{"formula": "In_Hf defect near the interface between amorphous HfO2 and the amorphous In2O3 beneath it", "case": "layer: amorphous HfO2, distance from interface 1: 5.4 Å, bonded atoms: 7 O", "xc": "HSE", "remark": "one site in one model; includes a wider rearrangement of the stack; involves a charge at which the stack's own anions bond to each other; this method missed its lab check", "E_t − E_v (+1/-1), a-In2O3 [eV]": 1.12, "E_C − E_t (+1/-1, a-In2O3) [eV]": 0.92, "E_t − E_v (+1/-1), a-HfO2 [eV]": 1.38, "E_C − E_t (+1/-1, a-HfO2) [eV]": 4.17}